{"compound": "Cu2NiSn", "space_group": "P21/m", "method": "GGA-PBEsol", "unit cell dimension a [Å]": 4.581, "cell length b [Å]": 4.288, "cell parameter along the c axis [Å]": 5.409, "theoretical density [g cm⁻³]": 9.518, "average nearest-neighbor distance [Å]": 2.558, "conventional unit cell angle β [deg]": 90.53}
{"compound": "cubic barium dichloride(111) slab", "system": "d_slab = 4.2 Å", "method": "HSE06@PBE", "calculated bandgap [eV]": 6.35}
{"compound": "Sn₂STe(112̄0) slab", "space_group": "R3̄m", "system": "d_slab = 8.5 Å", "method": "PW91", "CBM depth below vacuum [eV]": 3.86}
{"compound": "Si2GeC", "space_group": "P-4m2", "method": "r²SCAN", "remark": "doubtful: it includes the strain energy of another functional's geometry", "mixing enthalpy with respect to F4̄3m SiC and F4̄3m SiGe [meV per atom]": 464.6}
{"compound": "Mg₂SnSiN₄", "space_group": "I4̄", "method": "GGA-PBE", "orientationally averaged effective hole mass (harmonic average) [m_e]": 1.091, "G_H [GPa]": 77.53, "modulus of elasticity (Hill average) [GPa]": 197.3, "elastic tensor component C11 [GPa]": 218.5, "elastic tensor component C12 [GPa]": 95.91}
{"compound": "CsCrAsPTe₇", "space_group": "P1", "method": "PW91", "remark": "doubtful: it includes the strain energy of another functional's geometry", "ΔH_f [eV/atom]": -0.15}
{"compound": "Mg₃SnGe₂Si₂N₈", "space_group": "P1", "method": "GGA-PBE", "remark": "doubtful: the cell and its end members may not have kept one structure", "mixing enthalpy with respect to Pc Mg₂GeSiN₄ and Pc Sn₂GeSiN₄ [meV per atom]": 91.21}
{"compound": "HfSnSe₂Te₂", "space_group": "P2/m", "system": "sheet, 2-layer", "method": "GGA-PBE", "remark": "doubtful: the k-mesh, or the interpolation on it, may be too coarse", "DOS within ~0.2 eV of E_F [states/eV per atom]": 0.338}
{"compound": "Zr₃NbMo₂N₆", "space_group": "Cm", "method": "r²SCAN", "V/N [Å3/atom]": 11.5}
{"compound": "GaAlNP", "space_group": "P3m1", "system": "(11-20) surface, 7.0 Å film", "method": "LAK", "valence band maximum below the vacuum level [eV]": 5.66}
{"compound": "ZrSiC₂", "space_group": "R3m", "method": "r²SCAN", "unit cell dimension a [Å]": 3.309, "cell parameter along the c axis [Å]": 16.90, "theoretical density [g cm⁻³]": 4.456, "average nearest-neighbor distance [Å]": 1.973, "minimum interatomic distance [Å]": 1.890}
{"compound": "Al₂PAs", "space_group": "R3m", "system": "neutral P-on-Al antisite (next to 3 As and 1 P), 28-atom supercell", "method": "GGA-PBEsol", "average outward relaxation of the first-neighbor shell around the defect [Å]": 0.043, "largest host-atom relaxation distance [Å]": 0.099}
{"compound": "HfZr₂N₄", "space_group": "Imma", "method": "PET-MAD-S 1.6 (machine-learned potential)", "V/N [Å3/atom]": 13.4}
{"compound": "CuPt-ordered Ga2PAs", "space_group": "R3m", "system": "(11-20) surface, 5.8 Å film", "method": "LDA", "CBM depth below vacuum [eV]": 5.21}
{"compound": "TaSiC₂(112̄0) slab", "space_group": "R3m", "system": "d_slab = 6.4 Å", "method": "rev-vdW-DF2", "remark": "doubtful: it includes the strain energy of another functional's geometry", "surface energy per unit area [J/m^2]": 2.10}
{"compound": "Sn₃GeO₈", "space_group": "Immm", "method": "HSE03", "calculated largest energy gap near the Fermi level [eV]": 2.420, "calculated E_LUMO − E_HOMO [eV]": 2.420}
{"compound": "SrLi₃", "space_group": "Fm3̄m", "method": "PET-OMAD-S (machine-learned potential)", "remark": "doubtful: the cell and its end members may not have kept one structure", "mixing enthalpy (reference states: Sr and Li, both in space group Im3̄m) [meV per atom]": 66.78}
{"compound": "Cd₄HgSSe₄", "space_group": "Cm", "method": "GGA-PBEsol", "V/N [Å3/atom]": 27.7}
{"compound": "InGaAsSb", "space_group": "R3m", "system": "neutral Ga vacancy defect, 28-atom supercell, elemental reference states", "method": "LDA", "remark": "doubtful: it includes the strain energy of another functional's geometry", "energy of formation [eV]": 2.41}
{"compound": "CdI2-type hafnium disulphide", "system": "sheet, 1L nanosheet", "method": "HSE06@PBE", "valence band maximum below the vacuum level [eV]": 6.90}
{"compound": "Zr2PdZn", "space_group": "P4/mmm", "system": "(110) surface, 9.5 Å film", "method": "revPBE", "DOS within ~0.2 eV of E_F [states/eV per atom]": 1.239}
{"compound": "InAl2As3", "space_group": "I-4m2", "system": "(100) surface, 8.2 Å film", "method": "HSE06@PBE", "CBM depth below vacuum [eV]": 3.85}
{"compound": "Au (gold)", "system": "(001) film, film thickness ~10 Å", "method": "r²SCAN", "DOS within ~0.2 eV of E_F [states/eV per atom]": 0.292}
{"compound": "KAsF₆ (potassium hexafluoroarsenate(V))", "space_group": "R3̄", "system": "(112̄0) surface plane, d_slab = 7.4 Å", "method": "HSE06@PBE", "calculated bandgap [eV]": 8.12}
{"compound": "C (carbon)", "system": "substitutional P in a sheet, substitution level 1/32", "method": "GGA-PBE", "cell spin magnetic moment [μ_B]": 1, "highest spin moment of any atom [μ_B]": 0.057}
{"compound": "LiNbS₃", "space_group": "R3̄", "method": "HSE06@PBE", "calculated direct band gap [eV]": 2.148}
{"compound": "Zn2Ti3O8", "space_group": "R-3m", "system": "(0001) surface, 4.7 Å film", "method": "LDA", "CBM depth below vacuum [eV]": 4.33}
{"compound": "Al₃GaAs₄", "space_group": "P4̄3m", "method": "r²SCAN", "theoretical density [g cm⁻³]": 4.093, "average nearest-neighbor distance [Å]": 2.456, "unit cell dimension a [Å]": 5.674, "Al–neighbour distance averaged over the 4 closest atoms [Å]": 2.455}
{"compound": "NbNiAl₂(100) slab", "space_group": "I4̄m2", "system": "d_slab = 7.5 Å", "method": "GGA-PBEsol", "WF [eV]": 4.06}
{"compound": "SiSeS", "space_group": "I2₁2₁2₁", "method": "WC", "mixing enthalpy with respect to I4̄2d SiS₂ and I4̄2d SiSe₂ [meV per atom]": 6.034}
{"compound": "RuNiAl₂", "space_group": "P4/mmm", "method": "optB88-vdW", "remark": "doubtful: it includes the strain energy of another functional's geometry", "ΔH_f [eV/atom]": -0.68}
{"compound": "Cd₂Zn₃Te₅", "space_group": "I4̄m2", "method": "GGA-PBEsol", "ΔH_f [eV/atom]": -0.38}